DFT results

tetragonal Al5Co2Ni2Ru (P4mm, No. 99), (110)-oriented surface, 8.2 Å thin film / DFT (PBEsol) (remark: doubtful: the cells may be in different spin or electronic states, so their differences needn't come from the stated change) / net moment: 0.01 μB/atom
Hf2Mg3N6Ti, (100) thin film, ~13 Å thick, indexed on the ordered crystal's axes, outermost Mg replaced by Ca / HSE06 hybrid DFT / calculated smallest direct gap: 1.811 eV
CuGeP3Si, (010) thin film, ~8 Å thick, indexed on the ordered crystal's axes, outermost P replaced by As / DFT (PBEsol) / work function: 5.03 eV
monoclinic MoNb2S8Ta (Cm, No. 8), neutral Ta self-interstitial, 24-atom host supercell / HSE06+D3(BJ) (remark: doubtful: the cells may differ in a second way, such as a distortion that only some of them made, so their differences needn't come from the stated change) / density of states within about 0.4 eV of the Fermi level: 0.283 states/eV per atom